Calculated properties

Task: estimate the HSE06 result for titanium tin oxide (Ti₂Sn₃O₁₀) (No. 35).
Answer: calculated least direct gap 3.59 eV and calculated band gap with spin-orbit coupling 3.60 eV

Q: What does a fit to the RPA's screening (on r2SCAN's bands) give for aluminum chloride (AlCl₃) (No. 63)?
A: The inverse range of the screening is 1.26 Å⁻¹.

Q: What does r2SCAN give for intermetallic TiCu₃Al₂ (No. 164)?
A: The shear modulus is 62 GPa and the Young's modulus is 161 GPa.

Task: estimate the r2SCAN result for TmRuZn (Pnma).
Answer: volume 17.8 Å³/atom

Task: estimate the r2SCAN+rVV10 result for Na2Sc3Te6 (C2/m) (no spin).
Answer: volume 30.1 Å³/atom

Q: What does HSE06 give for Zn2Sn2Sb3P (C2)?
A: The calculated least direct gap is 0.58 eV, the density is 5.44 g/cm³ and the energy above competing phases is 23 meV/atom.

Q: What does r2SCAN give for the intermetallic Ni₃Ir₂ (1 1 2) surface (No. 12)?
A: The work function is 5.23 eV.

Task: estimate the r2SCAN result for CuIn₇Ga₈Al₁₆O₄₈ (No. 5) (remark: the magnetic order is undecided).
Answer: largest atomic moment 0.96 μB, magnetisation 0.03 T and lead of parallel spins over the best other order 0.0 meV per magnetic atom